First-principles data

crystal; symmetry; system; theory; result; observed
triclinic CaZrTa₂O₂N₄(211) slab; P1, #1; -; r2SCAN meta-GGA; E_surf 1.57 J/m2; -
hexagonal CaHf₃B₈; P6/mmm, #191; spin-orbit: if heavy; Ziman's formula (on r2SCAN's electron-phonon coupling, with PBEsol's spin-orbit correction); phonon-limited TCR at room temperature (r2SCAN, including any SOC correction) 0.529 % per K; -
monoclinic SrLaO₂(O₂); Cm, #8; -; r2SCAN meta-GGA; calculated smallest valence-to-conduction band separation at the same k-point 0.68 eV; -
thortveitite-type Y₂Si₂O₇; -; -; r2SCAN meta-GGA; "ρ 4.01 g/cm3; E_compound − E_competing phases -23 meV atom⁻¹; cohesive energy (E_coh) 6.91 eV/atom"; density = 4.02 g/cm³ (β, theoretical (X-ray) density)
SrYAlTiO6; Pc; -; MS2; net magnetization 0.00 Bohr magnetons per atom; -
triclinic HfZrO₄; P1̄, #2; -; r2SCAN meta-GGA; calculated energy band gap 4.31 eV; -
trigonal Rb₂Ba₂Mg₇Ga₄F₂₄(011̄3) slab; P3̄m1, #164; -; r2SCAN meta-GGA; E_surf 0.47 J/m2; -
Li5SrMgBi2Sb; R3m; -; r2SCAN's bands fitted to HSE06's (with spin-orbit coupling); HSE06+SOC band gap of the bands used 0.32 eV; -